DFT results

DFT-PBEsol run on Mg4Zn4Te7Se in Pm (remark: doubtful: it includes the strain energy of another functional's geometry) finished: enthalpy of mixing ΔH_mix from the P3m1 end members MgZnSe2 and MgZnTe2 = 24.36 meV per atom